First-principles data

- orthorhombic NiGe [Pnma], (210) surface, no spin: r²SCAN+rVV10 electron work function 5.03 eV